At the PBEsol level, the (11-20) face of Al3PAs2 (P3m1, No. 156) (film thickness 9.9 Å) shows an ionization potential of 5.5 eV.